Computed values

crystal	case	functional	TS bond length of the new B-O bond [angstrom]	TS bond length of the new Cl-Si bond [angstrom]	saddle-point distance R(B···Cl) of the bond broken in the reaction [angstrom]	saddle-point distance R(O···Si) of the bond broken in the reaction [angstrom]
adsorbate-free α-quartz SiO2(0001) slab capped by siloxane linkages	reaction BCl3 → BCl2* + Cl* (dissociative adsorption), 1.44 nm² cell	r²SCAN+rVV10	1.36	2.08	2.71	2.61